Simulation summary

crystal & functional & absolute barrier strain [%] \\
\hline
cation-first GaP/Si$_{3}$Ge heterojunction with Ga–Si pairs at +2.2% substrate strain & PBEsol & 3.26 \\
cation-first In$_{2}$PAs/Al$_{3}$GaSb$_{4}$ interface with Al$_{3}$GaSb$_{4}$ under −1% strain & PBEsol & 1.71 \\
anion-first In$_{4}$PAs$_{3}$/AlGaSb$_{2}$ interface with AlGaSb$_{2}$ under −1% strain & PBEsol & 0.645 \\
cation-first Al$_{4}$AsSb$_{3}$/AlGa$_{3}$Sb$_{4}$ interface with AlGa$_{3}$Sb$_{4}$ under +0% strain & PBEsol & 1.43 \\